DFT results

Formula & Symmetry & Case & Method & Remark & Result \\
\hline
Si(100)-(2×1), with one H on each dimer atom versus methylated amorphous SiO2 (a model of SiOCH), with 2.8 Si-CH3 and 1.4 OH per nm² & - & initial uptake of tricarbonyl(2,3-dimethylbutadiene)ruthenium with no inhibitor, precursor at 10 Pa & transition-state theory on HSE06-D3(BJ)//r2SCAN+rVV10 (no better than guessing on published processes) & r2SCAN+rVV10 missed its lab check on sticking probabilities; first steps on ideal surfaces, not a film's selectivity; one patch of a glass that a learned potential made; the slab may have a lower form; this approach missed its lab check on selectivity; uptake on SiOCH may be too low & log10 uptake selectivity (rate on H-terminated Si over rate on SiOCH) at 150 °C -2.2 \\
bare Ru(0001) surface & - & O atom (in C5H7CuO2; bonded to C, and to Ru of the surface) of the adsorbed product of the step Cu(acac)2 → Cu(acac)* + acac*, coverage 0.99 per nm² & r2SCAN ΔSCF on r2SCAN+rVV10 geometries & its lab check passed, but had no case like this; the product may have lower forms & Fermi-referenced O 1s XPS binding energy calibrated to a single measured peak 530.77 eV \\
the reaction Al(N(CH3)2)Cl* → AlCl* + N(CH3)2* on Al-terminated Al3Ta(110) & - & - & RPBE//rev-vdW-DF2 & this method puts whole depositions too far uphill & reaction energy relative to isolated adsorbed species, without coadsorbate interactions 0.60 eV \\
gaseous B(CF3) & - & name: (trifluoromethyl)boron & ωB97M-V//ωB97X-D3(BJ) & - & B 2p contribution to the orbital occupied by the extra electron at the optimized anion geometry 83 %; C 2p contribution to the orbital occupied by the extra electron at the optimized anion geometry 7 %; F 2p contribution to the orbital occupied by the extra electron at the optimized anion geometry 5 %; rms radius of the added electron's orbital at the anion equilibrium geometry 1.8 Å \\
bare Mo(110) surface & - & C atom (bonded to 3 H and Pt, and to 2 Mo of the surface) of intact adsorbed Pt(MeCp)Me3, coverage 0.89 per nm² & RPBE ΔSCF on r2SCAN+rVV10 geometries & its lab check passed, but had no case like this; partly dissociated, with a bond stretched by over 18% & Fermi-referenced C 1s XPS binding energy calibrated to a single measured peak 283.98 eV \\
an O vacancy in amorphous In-Ga-Zn oxide (In:Ga:Zn = 4:2:3) & - & 168-atom sample no. 6, Fermi level at the conduction band minimum, against ½O2 & HISS & a learned potential made the glass; not checked against measurements; corrected for the glass's own relaxation & lowest defect formation energy over all sites, charge state +2 2.94 eV \\
bare Cu(111) & - & reaction [C4H9S]* + HfCp(NMe2)3 → NMe2* + [C4H9S]Hf(C5H5)(NMe2)2* (HfCp(NMe2)3 = (cyclopentadienyl)tris(dimethylamido)hafnium) at a full inhibitor layer of diethyl sulfide (bound by Et2S → C4H9S* + ½ H2; 2.7 per nm²), 1.48 nm² cell & r2SCAN+rVV10 & not checked against measurements & ΔE$_{r}$ for forming the adsorbed products from the non-interacting reactants 0.97 eV \\
4H-SiC & - & Ru interstitial, with the pure elements as reservoirs & rev-vdW-DF2 with HSE06 band edges & a lower state may be missing; not checked against measurements & formation energy with the Fermi level at midgap 7.35 eV; lowest-formation-energy charge state at midgap 2 e \\
gas-phase dissociation SiMe(NH2)3 → SiMe(NH2)2 + NH2 & - & - & B2GP-PLYP-D3(BJ)//ωB97X-D3(BJ) & not checked against measurements & bond dissociation energy at 0 K 4.71 eV \\
single interstitial Rh atom in a-Ru$_{80}$P$_{20}$ & - & relaxed from the largest voids, mean over sites & RPBE on r2SCAN geometries & not checked against measurements; a learned potential made the glass & E$_{sol}$ vs. bulk Rh 0.44 eV \\
dissociation of AuCl(NH$_{3}$) into Au(NH$_{3}$) and Cl in the gas phase & - & - & r2SCAN-D4//ωB97X-D3(BJ) & not checked against measurements & bond dissociation energy at 0 K 4.41 eV \\
Al3Sc & Pm-3m & L12 structure, in tension along [111], other stresses relaxed & r²SCAN & - & tensile modulus at low strain 200 GPa \\
aqueous-phase [As(C$_{3}$H$_{2}$O$_{4}$)(OH)$_{4}$]− & - & trigonal bipyramidal, singlet, ligand bound by 1 carboxyl O; ligand, in any protonation state: malonate & ωB97M-V/SMD//B3LYP-D4 with no outer waters & - & E$_{HOMO}$ -9.825 eV; ε$_{LUMO}$ (orbital may be diffuse) 0.600 eV; continuum-model energy of solvation -294.4 kJ mol⁻¹; electric dipole moment with respect to the center of mass 15.17 D \\
heavily doped InGaZnO$_{4}$ (R3m) in which 3.1×10²¹ germanium atoms per cm³ replace 25% of the gallium atoms & - & crystal with Ga and Zn in separate layers, periodic array of neutral dopants, at the undoped r2SCAN lattice, no spin-orbit coupling & TASK on r2SCAN geometries & not checked against measurements; the Fermi level is uncertain & height of the Fermi level above the conduction band bottom 1.882 eV \\
monoclinic indium gallium zinc oxide InGaZnO$_{4}$ & P2/m, #10 & H interstitial complexed with antisite Zn on the Ga sublattice, Ga and Zn ordered in rows, charge +1, spin 1/2, about C1 symmetry, nucleus: Zn with 5 O at 1.93 to 2.17 Å, part of the defect, 2.06 Å from the atom with the most spin & DD-PBE0 on HSE06 geometries & - & quadrupole coupling constant of ⁶⁷Zn 18.8 MHz; ∫(ρ↑ − ρ↓) dV over the atom's Voronoi cell -0.002 electrons \\
reaction 5 Al(C2H5)3(g) + TaF5(g) → Ta(s) + 5 Al(C2H5)2F(g) + 5/2 C2H4(g) + 5/2 C2H6(g) & - & - & optB88-vdW//rev-vdW-DF2 & this method missed its lab check, putting depositions too far uphill & ΔE$_{el}$ for the reaction -1.38 eV; Gibbs free energy of reaction at 200 °C and 1 bar partial pressure of each gas -4.18 eV; Gibbs free energy of reaction at 300 °C and 1 bar partial pressure of each gas -4.75 eV; Gibbs free energy of reaction at 400 °C and 1 bar partial pressure of each gas -5.30 eV \\
gaseous IrCl(PF3)2 & - & name: chlorobis(trifluorophosphine)iridium & ωB97X-D3(BJ) & - & distance between the iridium and chlorine atoms 2.231 Å; distance from the iridium centre to a ligand phosphorus atom 2.100 Å; ∠Cl–Ir–P 137 degrees; P–Ir–P angle 86 degrees \\
hydroxylated (101) surface of α-cristobalite SiO$_{2}$, 4.9 OH nm⁻², all single silanols & - & reaction O-AlMe(OiPr)* + O3 → O-Al(OiPr)(CH2-OOOH)* (oxidant's insertion; following O-H* + AlMe2(OiPr) → O-AlMe(OiPr)* + CH4; the grafted Al is bonded to one O and one OH of the surface), 1.63 nm² cell & transition-state theory on HSE06-D3(BJ)//r2SCAN+rVV10 & not checked against measurements; one determinant describes ozone poorly & lg(k/s⁻¹), adsorbed state → TS, at 300 °C 7.6; lg(k/s⁻¹), adsorbed state → TS, at 400 °C 8.2 \\
In-Ga-Zn oxide (amorphous, 2:3:1 metal atomic ratio) & - & Zn atom (bonded to 4 O at 1.86 to 2.08 Å), defect-free, quenched sample 2 & LAK on r2SCAN geometries & such values missed their lab check; a learned potential made the glass & ⁶⁷Zn NMR quadrupolar coupling parameter C_Q -29.2 MHz \\
cubic (B1) Al$_{0.75}$Sc$_{0.25}$N with 12.5% Ca on the cation sublattice and 4.17% compensating vacancies on the N sublattice & - & stress-free, one quasi-random Al30Sc12Ca6N46 cell & HSE06 on r2SCAN+rVV10 geometries & the same calculation in r2SCAN+rVV10 missed its lab check & energy relative to the wurtzite phase 127.1 meV per formula unit \\
zeta-Nb$_{2}$O$_{5}$ & - & B interstitial & r²SCAN & - & Bader charge on B for defect charge state q = +3 2.44 e \\
GaN:Sc (layered hexagonal, planarity enforced, 41.7% of cation sites, adjacent (0001) planes filled sequentially) & - & stress-free, Ga28Sc20N48 cell & HSE06 on r2SCAN+rVV10 geometries & not checked against measurements & energy relative to the wurtzite phase 159.5 meV per formula unit \\
monoclinic (P21/c) HfO2 with Ca on 3.12% of the cation sites and compensating vacancies on 1.56% of the O sites & - & clamped to the polar phase's (001) plane at -3% biaxial strain, in its own lowest orientation, one quasi-random Hf31CaO63 cell & r2SCAN+rVV10 & - & monoclinic cell angle 97.7 degrees; average volume per cation 33.03 Å^3; (σ$_{xx}$ + σ$_{yy}$)/2 with z along the plane normal, tensile positive -14.7 GPa \\
gas-phase reaction Hf(NMe2)3(StBu) → Hf(NMe2)3(SH) + Me2C=CH2 & - & - & transition-state theory on ωB97M-V//PBE0-D3(BJ) & not checked against measurements & common logarithm of the unimolecular rate coefficient in the high-pressure limit (s⁻¹), 200 °C -10.4; common logarithm of the unimolecular rate coefficient in the high-pressure limit (s⁻¹), 300 °C -6.1; common logarithm of the unimolecular rate coefficient in the high-pressure limit (s⁻¹), 400 °C -3.0 \\